First-principles data

formula; system; theory; remark; mean B–N bond distance between adsorbate and surface [Å]; average Bader charge on each molecule's largest adsorbed fragment [e]; difference in cell dipole moment, inhibited minus uninhibited surface (positive if its positive end points outward) [e Å]
amorphous Si3N4 with surface densities of 4.3 NH2 and 4.3 NH per nm²; full inhibitor layer of pinacolborane (bound by HBpin + H* → BC6H12O2* + H2), 1.16 nm² cell, 1.7 molecules per nm²; r2SCAN+rVV10; "one patch of a glass that a learned potential made; the slab has a lower form"; 1.41; 0.75; 0.18